{"formula": "interstitial H in amorphous In-Sn-Zn oxide (In:Sn:Zn = 4:1:1)", "xc": "HSE06 + transition-state theory with r2SCAN prefactors", "remark": "a learned potential made the glass; the activation energy is too high, to judge by measurements on In-Ga-Zn oxides", "SD over samples of the activation energy for defect diffusion (charge +1, 100–400 °C) [eV]": 0.10}